Simulation summary

Within r²SCAN, LaZnO2F(011) surface (space group Pnma, #62) is found to have a surface energy γ of 0.88 J/m².